Computed values

crystal & system & functional & Δz of W from the topmost clean-surface atoms (positive outward) [angstrom] & W offset from the lattice site [angstrom] & d$_{min}$(W–Ti) [angstrom] & d$_{min}$(W–Si) [angstrom] & W Bader charge [e] & maximum host-atom displacement [angstrom] \\
\hline
one substitutional W at a first-layer Si site on Si/Ti-terminated TiSi$_2$(131) (C54 structure) & unit cell with a < b < c & rev-vdW-DF2 & -0.20 & 0.24 & 2.53 & 2.62 & -0.37 & 0.16 \\